Hg6ZnTe7 (R3m, No. 160)
functional: PBEsol
remark: without LO-TO splitting
highest phonon wavenumber at q = 0 (without LO–TO splitting): 177 cm^-1

In3Cu3SeS5 (P31m, No. 157)
functional: SOGGA
density of states N(E) averaged over approximately E_F ± 0.4 eV: 0.138 states/eV per atom

In2AlPAs2 (P3m1)
functional: PET-MAD-S 1.6 (machine-learned potential)
isotropic shear modulus μ (Hill approximation): 30.95 GPa
Hill Young's modulus E_H: 79.88 GPa
C11: 110.6 GPa
C12: 43.63 GPa
C13: 35.30 GPa
C33: 122.1 GPa

AlGa4P5 (I-4, No. 82)
functional: PET-OMAD-S (machine-learned potential)
incompressibility: 79 GPa